First-principles data

SiGe (P63mc), -3% biaxial strain in the (11-20) plane / PET-OMAD-S (machine-learned potential) / lowest ω_opt(Γ) (< 0 if imaginary): 47.08 cm^-1
germanium selenide, 2D form, uniaxial strain ε_yy = +0.8%, y in-plane and ⊥ shortest lattice vector / LAK (remark: doubtful: the k-points may have missed a band edge, or a crossing of bands) / conduction-band effective mass: 0.32 m₀